Calculated properties

CdSnAsP [Cc], element: Sn | harmonic phonons in HSE06 (as a correction to r²SCAN's) | wavenumber of the lowest-lying q = 0 optical phonon at the HSE06 level (negative for an unstable mode): 54 1/cm | highest zone-centre mode wavenumber from HSE06 neglecting LO/TO splitting: 339 1/cm | lowest phonon frequency at cell-doubling wavevectors (HSE06, negative if imaginary): 44 1/cm | minimum phonon frequency ω_min from the HSE06 hybrid functional (negative if imaginary, otherwise 0): 0 1/cm | HSE06 maximum phonon frequency ω_max: 351 1/cm | HSE06 mean phonon frequency ⟨ω⟩: 173 1/cm
Ca2GeVO6 [P21/c], element: Ge | harmonic phonons in HSE06 (with PBEsol+U's Born charges) | wavenumber of the lowest-lying q = 0 optical phonon at the HSE06 level (negative for an unstable mode): 124 1/cm | highest zone-centre mode wavenumber from HSE06 neglecting LO/TO splitting: 830 1/cm | lowest phonon frequency at cell-doubling wavevectors (HSE06, negative if imaginary): 91 1/cm | minimum phonon frequency ω_min from the HSE06 hybrid functional (negative if imaginary, otherwise 0): 0 1/cm | HSE06 maximum phonon frequency ω_max: 830 1/cm | HSE06 mean phonon frequency ⟨ω⟩: 362 1/cm